DFT results

r2SCAN+rVV10 run on Cmc21 Si2N2O(110) on Pm-3m K3OI(110) finished: work of separation = 1.47 J/m², minimum distance across the interface d_min = 1.58 Å, interface dipole barrier = 3.47 eV
r2SCAN with HSE06 band edges run on CuTi/a-SiO2 interface (remark: a learned potential made the glass; doubtful) finished: φ_Bp = 5.368 eV